Computed values

Calculations on the La-Ta pair (La_Hf–Ta_Hf) in monoclinic hafnium oxide (charge +1, spin 1/2, about C1 symmetry, nucleus: Hf with 7 O at 2.02 to 2.49 Å, 2.04 Å from the atom with the most spin) with PBEsol on HSE06 geometries (remark: the isotropic part lacks core polarization) yield an isotropic ¹⁷⁷Hf hyperfine coupling a of -14.2 MHz and an axial ¹⁷⁷Hf hyperfine coupling b (A∥ = a + 2b) of -0.67 MHz.